Calculations on Mg4TeO7 (No. 216) ((001)-plane biaxial strain: -1.2%) with DFT-PBEsol yield a strain energy Es of 1.136 meV/atom and a mean in-plane normal stress in the tension-positive convention of -1.090 GPa.
Calculations on CoPt3Ge4 (No. 6) ((001)-plane biaxial strain: +0.75%) with SevenNet-l3i5 (machine-learned potential) yield a strain energy Es of 0.728 meV/atom and a mean in-plane normal stress in the tension-positive convention of 0.943 GPa.
With DFT-PBE, we obtain for ordered Ba0.5Sr0.5HfO3 (No. 123) (under uniaxial strain of +1% in the [110] direction) a strain energy Es of 1.001 meV/atom and a σ (uniaxial, tension positive) of 2.313 GPa.
Calculations on K6ZnS4 (No. 186) (under uniaxial strain of -0.75% in the [11-20] direction) with MACE-MPA-0 (machine-learned potential) yield a strain energy Es of 0.154 meV/atom and a σ (uniaxial, tension positive) of -0.220 GPa.
Calculations on alpha-Si3N4 (P31c) (+1% biaxial strain in the (0001) plane, other dimensions held) with DFT-PBEsol yield a strain energy Es of 3.390 meV/atom and a mean in-plane normal stress in the tension-positive convention of 5.311 GPa.
With DFT (r2SCAN), we obtain for hexagonal La2O3 (No. 164) ((0001)-plane biaxial strain: +0.8%) a strain energy Es of 1.395 meV/atom and a mean in-plane normal stress in the tension-positive convention of 1.794 GPa.
Calculations on L10 IrMn (P4/mmm) (+2.4% biaxial strain in the (110) plane) with SevenNet-l3i5 (machine-learned potential) yield a strain energy Es of 11.66 meV/atom and a mean in-plane normal stress in the tension-positive convention of 5.408 GPa.
With SevenNet-0 (machine-learned potential), we obtain for WCu (R-3m) (-1.5% biaxial strain in the (0001) plane) a strain energy Es of 23.98 meV/atom and a mean in-plane normal stress in the tension-positive convention of -18.52 GPa.
Calculations on Ga4PAsSb2 (Cm) (+1.6% biaxial strain in the (001) plane) with SevenNet-0 (machine-learned potential) yield a strain energy Es of 2.789 meV/atom and a mean in-plane normal stress in the tension-positive convention of 1.077 GPa.
Calculations on MgZnO2 (P3m1) (+3.6% uniaxial strain along [0001], other dimensions held) with DFT (LDA) yield a strain energy Es of 8.428 meV/atom and a σ (uniaxial, tension positive) of 6.876 GPa.
Calculations on PdPt2Te3 (No. 36) ((001)-plane biaxial strain: +2%) with DFT-PBE (remark: doubtful) yield a strain energy Es of 8.870 meV/atom.
With vdW-DF-C09, we obtain for HfPtSe4 (No. 12) ((100)-plane biaxial strain: +1%) a strain energy Es of 1.390 meV/atom and a mean in-plane normal stress in the tension-positive convention of 1.052 GPa.
Calculations on Sn4SiGe3 (Cm) (+3% biaxial strain in the (001) plane, other dimensions held) with PET-OMAD-S (machine-learned potential) yield a strain energy Es of 17.08 meV/atom and a mean in-plane normal stress in the tension-positive convention of 3.041 GPa.
Calculations on SnS (No. 62) (+2% strain along [001], no Poisson relaxation) with DFT-PBEsol yield a strain energy Es of 1.118 meV/atom and a σ (uniaxial, tension positive) of 0.812 GPa.
Calculations on Zr6AlSb (C2/m) (+2% biaxial strain in the (001) plane, other dimensions held) with SevenNet-l3i5 (machine-learned potential) yield a strain energy Es of 9.832 meV/atom and a mean in-plane normal stress in the tension-positive convention of 3.541 GPa.
Calculations on La2TiO5 (No. 62) ((001)-plane biaxial strain: -2%) with PET-MAD-S 1.6 (machine-learned potential) yield a strain energy Es of 5.345 meV/atom and a mean in-plane normal stress in the tension-positive convention of -2.622 GPa.
Calculations on ordered Si0.5Ge0.5 (No. 11) (ε_biax = +2.4% in the (001) plane, all other strains zero) with DFT-PBE yield a strain energy Es of 14.22 meV/atom and a mean in-plane normal stress in the tension-positive convention of 4.085 GPa.
With DFT-PBEsol, we obtain for BiVO4 (No. 125) ((001)-plane biaxial strain: +1%) a strain energy Es of 1.244 meV/atom and a mean in-plane normal stress in the tension-positive convention of 1.585 GPa.
Calculations on Fe2Co5 (No. 139) ((001)-plane biaxial strain: -0.5%) with DFT (r2SCAN) (remark: doubtful) yield a strain energy Es of 0.561 meV/atom and a mean in-plane normal stress in the tension-positive convention of -1.144 GPa.
With rev-vdW-DF2, we obtain for Sn2OF2 (No. 12) ((001)-plane biaxial strain: -1%) a strain energy Es of 0.695 meV/atom and a mean in-plane normal stress in the tension-positive convention of -0.330 GPa.
With PET-OMAD-S+D3(BJ) (machine-learned potential), we obtain for sinoite (Si2N2O) ((010)-plane biaxial strain: -3.6%) a strain energy Es of 27.41 meV/atom and a mean in-plane normal stress in the tension-positive convention of -10.63 GPa.
With vdW-DF, we obtain for a 2D sheet of Hf2TiS6 (isotropic in-plane strain of +1%) a strain energy Es of 2.276 meV/atom and an avg. in-plane σ2D (tension > 0) of 0.935 N/m.
Calculations on rhombohedral Sb ((0001)-plane biaxial strain: -1%) with MACE-MPA-0 (machine-learned potential) yield a strain energy Es of 1.210 meV/atom and a mean in-plane normal stress in the tension-positive convention of -0.593 GPa.
Calculations on ordered Zr0.5Ti0.5O2 (No. 119) ((001)-plane biaxial strain: -1%) with DFT-PBE yield a strain energy Es of 2.130 meV/atom and a mean in-plane normal stress in the tension-positive convention of -2.460 GPa.
Calculations on Ag3Cu3SnSb (No. 25) ((001)-plane biaxial strain: +2%) with PET-OMAD-S (machine-learned potential) yield a strain energy Es of 4.466 meV/atom and a mean in-plane normal stress in the tension-positive convention of 1.877 GPa.
With DFT-PBEsol, we obtain for ScAlN2 (C2/m) (+1% biaxial strain in the (001) plane) a strain energy Es of 2.719 meV/atom and a mean in-plane normal stress in the tension-positive convention of 4.524 GPa.
Calculations on ordered Mg0.6Zn0.4O (No. 166) (under uniaxial strain of +1.5% in the [0001] direction) with rigid-ion Morse (force field) yield a strain energy Es of 1.817 meV/atom and a σ (uniaxial, tension positive) of 4.192 GPa.
With SevenNet-l3i5 (machine-learned potential), we obtain for Fe2NiB (No. 82) ((001)-plane biaxial strain: +0.5%) a strain energy Es of 0.408 meV/atom and a mean in-plane normal stress in the tension-positive convention of 1.369 GPa.
With PET-OMAD-S (machine-learned potential), we obtain for TiWO5 (No. 31) ((001)-plane biaxial strain: +1%) a strain energy Es of 2.091 meV/atom and a mean in-plane normal stress in the tension-positive convention of 2.518 GPa.
Calculations on ordered InP0.5As0.5 (No. 160) ((11-20)-plane biaxial strain: -2.4%) with GFN1-xTB (tight binding) yield a strain energy Es of 8.655 meV/atom and a mean in-plane normal stress in the tension-positive convention of -2.078 GPa.
Calculations on chalcopyrite ZnGeAs2 ((001)-plane biaxial strain: +3%) with DFT-PBEsol yield a strain energy Es of 11.96 meV/atom and a mean in-plane normal stress in the tension-positive convention of 2.807 GPa.
Calculations on LaB2 (No. 191) ((11-20)-plane biaxial strain: +3%) with optB88-vdW (remark: doubtful) yield a strain energy Es of 1.341 meV/atom.